Calculations on wurtzite boron nitride with PBE+D3(BJ) yield a minimum optical phonon frequency ω_min at the Γ point (imaginary modes negative) of 473.3 1/cm and an average electronic part of the relative permittivity of 4.608. In the lab, BN (cubic) shows an electronic permittivity of 4.5 (polycrystal, 298 K, hot-pressed compact of crystallites, infrared reflectivity oscillator analysis).

With PET-OMat-S (machine-learned potential), we obtain for monoclinic Al2Ga4PAs5 (No. 8) a minimum optical phonon frequency ω_min at the Γ point (imaginary modes negative) of 55.27 1/cm.